DFT results

Task: estimate the PET-OMat-S (machine-learned potential) result for MgZn4S5 (space group Imm2).
Answer: volume 21 Å³/atom